Calculated properties

Calculations on the neutral point defect Hᵢ in H₂MnO₂ in C2/m (30-atom cell, chemical potentials of the pure elements) with rSCAN (remark: doubtful: it includes the strain energy of another functional's geometry) yield a formation energy of 2.8 eV.

With PBEsol+D3(BJ), we obtain for ordered SnS₁.₅Te₀.₂₅Se₀.₂₅ in R3m a theoretical band gap of 0.2 eV.

Calculations on the (001) surface plane of PdNi in C2/m (film thickness 8.6 Å) with MACE-MPA-0 (machine-learned potential) yield a surface energy of 1.7 J/m2.

With PBE+U, we obtain for the (0001) surface plane of hexagonal zinc metatitanate (film thickness 13.8 Å) an electron affinity of 2.7 eV.

With PBEsol, we obtain for the neutral point defect v_O (6-fold site) in hexagonal lanthanum(III) oxide (30-atom supercell, O-rich conditions) a formation energy of 6.3 eV.

Calculations on the (110) surface plane of rock-salt potassium fluoride (film thickness 16.9 Å) with PBEsol yield a theoretical band gap of 4.8 eV. When bulk KF (rocksalt, Fm-3m) is measured, the band gap is 10.9 eV (80 K, direct, Γ15(3/2)-Γ1 interband threshold, optical absorption).

With r2SCAN, we obtain for the (100) surface plane of LuZrSb in I4/mmm (film thickness 4.3 Å) (remark: doubtful: it includes the strain energy of another functional's geometry) a surface energy of 1.4 J/m2.

With LDA, we obtain for the (110) surface plane of ordered K₀.₅Na₀.₅H in P4/mmm (film thickness 12.8 Å) a surface energy of 0.2 J/m2.